Task: estimate the optB88-vdW//rev-vdW-DF2 result for the SiBr(a) → Br(a) + Si(a) dissociation step on the Si-terminated (112) facet of tetragonal WSi<sub>2</sub> (remark: not checked against measurements).
Answer: reaction energy (each species adsorbed separately) -0.50 eV

Q: What does r2SCAN + harmonic transition-state theory give for interstitial H diffusion in tetragonal TiAl (titanium aluminide) [P4/mmm] (quantum tunneling not included, direction of highest diffusivity, lying in the (001) plane, H<sub>2</sub> pressure of 1 bar, extrapolated from the dilute limit neglecting compound formation) (remark: not checked against measurements; run without spin, though r2SCAN would give the crystal moments; beyond the dilute limit, so only a formal value)?
A: The log10 of the permeability in atoms/(m s) (100 °C) is 13.0.

Q: What does DD-r2SCAN give for the Ti interstitial in monoclinic hafnium oxide [P2<sub>1</sub>/c] (net magnetization 0 μB (q = 0), 1 μB (q = -1)) (remark: the spin is unsure; a lower electronic state was found; from an extrapolated curve; such barriers missed their lab check, and real ones can be far lower)?
A: The classical capture barrier from the configuration-coordinate curves (electron capture at charge 0) is 0.01 eV and the Marcus capture barrier (electron capture at charge 0) is 0.00 eV.

Task: estimate the PBE0-D3(BJ)//ωB97X-D3(BJ) result for the product complex of the gas-phase ligand exchange MoCl4 + AlH3 → MoHCl3 + AlH2Cl (triplet) (remark: not checked against measurements).
Answer: enthalpy at 298 K relative to the separated reactants -169.7 kJ/mol

Q: What does harmonic transition-state theory on rev-vdW-DF2 give for the decomposition of adsorbed Si(CH<sub>3</sub>)<sub>2</sub>(OC(CH<sub>3</sub>)(CHC(CH<sub>3</sub>)(O))) to adsorbed acetylacetonate and adsorbed Si(CH<sub>3</sub>)<sub>2</sub> on Ru(0001) (acac: acetylacetonate) (remark: this method missed its lab check on barriers)?
A: The log10 of the forward rate constant in s⁻¹ (200 °C) is 8.6, the log10 of the forward rate constant in s⁻¹ (300 °C) is 9.4, the log10 of the forward rate constant in s⁻¹ (400 °C) is 10.0 and the log10 of the backward rate constant in s⁻¹ (300 °C, per site at unit coverages) is 9.1.

Q: What does rev-vdW-DF2 give for gaseous WSF4 in the saturated vapor over solid WSF4 (chain structure, space group Pca21, 8 formula units per primitive cell) (remark: this method missed its lab check on differences between like compounds; melting and decomposition are ignored; this functional's sublimation energies depend on the pseudopotentials)?
A: The mole fraction (at the temperature where the vapor pressure is 1 Torr) is 1.

Q: What does HSE06 ΔSCF on r2SCAN+rVV10 geometries give for a Xe atom (no bond to the surface) of reacted XeF2 (split into Xe (with no bond to the surface) and 2 × F (on Al)) on amorphous Al<sub>2</sub>O<sub>3</sub> surface with OH at an areal density of 7.2 nm⁻² (at a coverage of 0.90/nm²) (remark: its lab check passed, but had no case like this; one small patch, and a learned potential made the glass; the surface is metastable, as it has a lower form; other products may be lower)?
A: The core-level Xe 3d5/2 binding energy (from the vacuum level of the adsorbate-free surface, calibrated to one measured line) is 675.71 eV.

Task: estimate the rev-vdW-DF2//r2SCAN+rVV10 result for the reaction O-HfCl3* + H → O-HfCl2* + HCl (ligand's removal by a hydrogen atom; following O-H* + HfCl4 → O-HfCl3* + HCl; the grafted Hf is bonded to one O and one OH of the surface) on hydroxylated α-cristobalite SiO<sub>2</sub>(101) with 4.9 single silanols per nm² (1.63 nm² supercell) (remark: not checked against measurements).
Answer: adsorption energy before reaction (negative if bound) -0.01 eV, reaction energy (from the separated reactants to the separated products) 0.71 eV, reaction energy (from the separated reactants to the separated products, at the best site found) 0.60 eV, reaction energy (from the separated reactants to the adsorbed products, before desorption) 0.14 eV and desorption energy of the gaseous product 0.57 eV

Task: estimate the r2SCAN on rescaled PBEsol geometries result for a free-standing 2.26 nm thick (111) film of Pt [Fm-3m] (10 atomic layers).
Answer: density of states at the Fermi level 2.15 states/(eV atom)

Q: What does r2SCAN ΔSCF on r2SCAN+rVV10 geometries give for an O atom (in CO; bonded to C) of reacted CoCp(CO)2 (split into C6H5CoO (on W) and CO (on W)) on adsorbate-free W(110) (at a coverage of 0.88/nm²) (remark: not checked against measurements; other products may be lower)?
A: The core-level O 1s binding-energy shift (relative to O bonded to C in gaseous CoCp(CO)2, after adding the adsorbate-free surface's work function) is -3.00 eV, the initial-state part of the O 1s shift (relative to O bonded to C in gaseous CoCp(CO)2, after adding the adsorbate-free surface's work function) is 0.12 eV and the final-state (screening) part of the O 1s shift (relative to O bonded to C in gaseous CoCp(CO)2, after adding the adsorbate-free surface's work function) is -3.12 eV.

Q: What does one-shot HSE06 on r2SCAN+rVV10 orbitals and geometries give for an isolated slab with 5 metal-atom layers built from bulk P21/c Hf<sub>0.5</sub>Zr<sub>0.5</sub>O<sub>2</sub> in the (001) orientation (alternating Hf/Zr atomic layers, clean surfaces) (remark: not checked against measurements; the k-mesh can miss a band edge)?
A: The electron affinity (from the bulk band edge, face with the higher vacuum level) is 2.95 eV and the electron affinity (from the bulk band edge, face with the lower vacuum level) is 2.89 eV.

Q: What does ωB97M-V without VV10//ωB97X-D3(BJ) give for gaseous InClI (name: chloroiodoindium) (remark: not checked against measurements)?
A: The mean static electronic polarizability is 14.1 Å³.

Task: estimate the LAK on r2SCAN geometries result for an In atom (bonded to 6 O; 2.79 Å from the defect) at interstitial H (charge +1; as a hydroxyl; nearest metals In at 2.7 Å, Zn at 2.8 Å, In at 2.8 Å, In at 3.1 Å and In at 3.1 Å) in InGaZnO<sub>4</sub> (amorphous, quench rate = 270 K/ps) (remark: such values missed their lab check, which had only other elements; a learned potential made the glass; includes a lasting rearrangement of the glass).
Answer: quadrupole coupling C_Q of ¹¹⁵In -141 MHz

Task: estimate the PBEsol result for the band of the C-H stretch of CH2 bonded to C and N (the higher in wavenumber of 2 such; 2 modes per cell) at the reacting site after the step N-H* + Hf(NEtMe)4 → N-Hf(NEtMe)3* + HNEtMe on (0001) surface of β-Si<sub>3</sub>N<sub>4</sub> bearing 6.0 NH<sub>2</sub> and 6.0 NH per square nanometer (1.5 nm² surface cell) (remark: such values missed their lab check in r2SCAN+rVV10; the product may have lower forms).
Answer: harmonic wavenumber (intensity-weighted mean) 2968 cm-1

Q: What does PBEsol on HSE06 geometries give for an O vacancy (charge 0; 3.6 Å into the amorphous SiO2 from the interface at the Ga face (0001) of GaN; nearest its centre are Si at 1.4 Å, Si at 1.4 Å and O at 2.4 Å) in a stack of polar-oriented GaN with SiO<sub>2</sub> overlayers (remark: atoms' shifts narrowly missed their lab check; one small model of the interface)?
A: The initial-state Si 2p binding-energy shift caused by the defect (one atom 3.6 Å from the defect's centre) is -0.02 eV.

Q: What does r2SCAN+rVV10 on rescaled rev-vdW-DF2 geometries give for the Ti_Ni defect 0.7 Å beneath the Si-terminated (111) surface of NiSi<sub>2</sub> (remark: the same calculation in rev-vdW-DF2 missed its lab check on pure metals)?
A: The substitution energy (Ti taken from solid Ti, Ni returned to ferromagnetic solid Ni) is 1.24 eV.

Q: What does PBEsol give for polar orthorhombic (Pca21) ZrO2 with Si on 6.25% of the cation sites (clamped to the polar phase's (111) plane at +1% biaxial strain, in its own lowest orientation, one quasi-random Zr30Si2O64 cell) (remark: not checked against measurements; the polar phase is strongly distorted; the best-oriented polar phase is strongly distorted)?
A: The energy relative to the polar Pca21 film is 0.0 meV per formula unit.

Q: What does PBEsol + Landauer transport give for the asymmetric 43.2° grain boundary (5 -8 4)/(-10 -2 1) (Σ35) in fcc Ir (remark: the same calculation in r2SCAN missed its lab check; a form of nearly equal energy has another resistance)?
A: The specific resistance is 0.622 fΩ m², the mean electron reflection probability (incident from the (5 -8 4) grain) is 55.0 %, the mean electron reflection probability (incident from the (-10 -2 1) grain) is 56.2 % and the Landauer conductance per area is 0.8941 ×10¹⁵ S/m².

Q: What does r2SCAN give for a Zn-vacancy complex in cubic Mo (molybdenum) [Im-3m] (at the energy minimum of the migration path) (remark: the same calculation in PBEsol missed its lab check)?
A: The lowest principal value of the elastic dipole (positive if it expands the crystal) is -13.3 eV, the middle principal value of the elastic dipole (positive if it expands the crystal) is -11.5 eV and the highest principal value of the elastic dipole (positive if it expands the crystal) is -11.5 eV.

Q: What does B3LYP-D4/C-PCM with no outer waters give for NH<sub>2</sub>O⁻ dissolved in water (singlet; ligand, in any protonation state: hydroxylamine)?
A: The highest harmonic wavenumber is 3431 cm-1.

Task: estimate the r2SCAN with HSE06 band edges result for the O interstitial in silicon-I (atoms exchanged with reservoirs of the pure elements) (remark: a lower state may be missing; not checked against measurements).
Answer: formation energy with Fermi level in mid gap -2.64 eV and most stable charge with Fermi level in mid gap 0.00 e

Task: estimate the RPBE-D3//r2SCAN+rVV10 result for SiMe4 adsorbed on a free sheet of graphene (coverage 0.77 per nm², intact) (remark: not checked against measurements).
Answer: adsorption energy (negative if bound) -0.36 eV

Task: estimate the harmonic transition-state theory on optB88-vdW//rev-vdW-DF2 result for the reaction CN* → C* + N* on Si-terminated tetragonal MoSi2(112) (remark: the same calculation in rev-vdW-DF2 missed its lab check on barriers; the surface itself rearranges; a much lower path may exist).
Answer: log10 of the forward rate constant in s⁻¹ (200 °C) -8.0, log10 of the forward rate constant in s⁻¹ (300 °C) -4.6, log10 of the forward rate constant in s⁻¹ (400 °C) -2.3 and log10 of the backward rate constant in s⁻¹ (300 °C, per site at unit coverages) -4.2

Task: estimate the r2SCAN-D4/SMD//B3LYP-D4 with no outer waters result for the aqueous conversion of [As(C2H4NO2)(OH)5]⁻ (octahedral, singlet, ligand bound by 1 amine N) to [AsO2(C2H4NO2)(OH)]⁻ (tetrahedral, singlet, ligand bound by 1 amine N) (balanced by liquid water; ligand, in any protonation state: glycinate) (remark: not checked against measurements).
Answer: standard Gibbs energy change at 25 °C 1.7 kJ/mol